r²SCAN run on triclinic Sr3Si2B6O16 (P-1, triclinic) finished: elastic modulus c44 = 48.2 GPa, elastic modulus c55 = 77.9 GPa, elastic modulus c66 = 41.4 GPa, elastic modulus c14 = -3.5 GPa, elastic modulus c15 = 1.4 GPa, elastic modulus c16 = 4.3 GPa
r²SCAN run on monoclinic Zr2Sc6O (C2/m, monoclinic) finished: (ρλ)_max (worst transport axis) = 55.8 ×10⁻¹⁶ Ω m²
r2SCAN+rVV10 run on monoclinic Y2HoRb3Te6 (C2/m, monoclinic) finished: electron DOS effective mass = 1.4 mₑ, CB effective density of states at room temperature = 4e+19 per cm³, energy offset of the second conduction band from the first = 0.22 eV, effective hole mass = 0.53 mₑ, hole DOS effective mass = 1.1 mₑ, valence-band effective DOS at room temperature = 2.8e+19 per cm³
r²SCAN run on Sc2ZrRu5B2 (P4/mbm) finished: formation energy from the elements = -0.59 eV/atom
r2SCAN+U run on cubic IrNiBa2O6 (Fm-3m, cubic) finished: magnitude of the Ni spin magnetic moment with spin-orbit coupling = 1.72 Bohr magnetons, magnitude of the Ir spin magnetic moment with spin-orbit coupling = 1.05 Bohr magnetons, magnitude of the O spin magnetic moment with spin-orbit coupling = 0.19 Bohr magnetons
r2SCAN+U+rVV10 run on trigonal CrCaKCl6 (P-31c, trigonal) finished: opposite-spin valence band edge below the VBM = 0.27 eV, energy of the other spin channel's band edge above the conduction band minimum = 1.31 eV
r2SCAN+U+rVV10 run on KTl2NiBr6 (P21/c) finished: magnetic moment per atom = 0.00 μB/atom
r²SCAN run on monoclinic ordered NiGe0.75Si0.25 (P2_1/m, monoclinic) finished: nickel 3d occupation number per atom = 8.9, occupied Ni 3d band center relative to the Fermi level = -2.69 eV, germanium 4s occupation number per atom = 1.5, occupied Ge 4s band center relative to the Fermi level = -9.26 eV, germanium 4p occupation number per atom = 2.9, occupied Ge 4p band center relative to the Fermi level = -4.32 eV
r2SCAN+rVV10 run on Tm2YbSe4 (Pnma) finished: formation energy from the elements = -2.22 eV/atom
r²SCAN run on cubic IrOsSc2 (Fm-3m, cubic) finished: plasma frequency = 7.18 eV, Fermi velocity vF (rms) = 8.44 ×10⁵ m/s, figure of merit ρ0λ = 8.56 ×10⁻¹⁶ Ω m²
r2SCAN+U run on monoclinic NiMgBi2O6 (P2_1/c, monoclinic) finished: plasma frequency = 0.34 eV, Fermi velocity vF (rms) = 1.21 ×10⁵ m/s, figure of merit ρ0λ = 593 ×10⁻¹⁶ Ω m², ħω_p,min = 0.29 eV, maximum Drude plasma frequency = 0.37 eV, best-axis ρλ = 539 ×10⁻¹⁶ Ω m²
r²SCAN run on trigonal V2BiCs3O8 (P-3m1, trigonal) finished: hydrostatic pressure coefficient of the energy gap = -23.8 meV/GPa, computed derivative of the band gap with respect to ln V = 1.06 eV, computed direct-gap volume deformation potential aV = 1.04 eV, bulk modulus = 44.5 GPa
r²SCAN run on tetragonal InCuY2 (P4/mmm, tetragonal) finished: yttrium 4d density of states at the Fermi energy per eV per yttrium atom = 0.84, copper 3d density of states at the Fermi energy per eV per copper atom = 0.12, indium 5s density of states at the Fermi energy per eV per indium atom = 0.029, indium 5p density of states at the Fermi energy per eV per indium atom = 0.33
r2SCAN+U run on rhombohedral WLuBa2O6 (R-3m, rhombohedral) finished: absolute value of eQV_zz/h at the oxygen nucleus = 1.12 MHz, highest ν_NQR(O) = 0.305 MHz
r2SCAN+rVV10 run on La5Te5S (C2/m) finished: computed Eg^SOC = 0.00 eV
r²SCAN run on Y2Ni3PtAs4 (P-4m2) finished: volumetric mass density = 8.49 g/cc
r²SCAN run on cubic Ni20Hf3B6 (Fm-3m, cubic) finished: volume-normalized absorption cross section of a small nanosphere in water (400–700 nm) = 15 μm²/μm³, volume-normalized absorption cross section of a small nanosphere in water (700–1350 nm) = 4.6 μm²/μm³
r²SCAN run on tetragonal ordered LiBr0.5Cl0.5 (P-4m2, tetragonal) finished: formation energy from the elements = -1.90 eV/atom
r²SCAN run on trigonal Cu19Ce5P12 (P31m, trigonal) finished: closest Cu–P contact distance = 2.24 Å, closest Ce–P contact distance = 2.91 Å
r²SCAN run on V2Rh6Ir (C2/m) finished: real part of the dielectric function at 633 nm = -21, Im(ε) at 633 nm = 49
HSE06 run on monoclinic NpTlNa2Br8 (P2/m, monoclinic) finished: computed bandgap = 0.50 eV
r²SCAN run on tetragonal FeMn2Ta3 (P4/mmm, tetragonal) finished: average Bader charge of Ta = 0.77 e, average Bader charge of Mn = -0.73 e, average Bader charge of Fe = -0.86 e
r2SCAN+U run on monoclinic NiTiP2O8 (P2_1/m, monoclinic) finished: separation of the two highest valence bands in the VBM spin channel = 0.02 eV
r²SCAN run on monoclinic Au6Pd2Mn (C2/m, monoclinic) finished: density of states at the Fermi level = 0.27 per eV per atom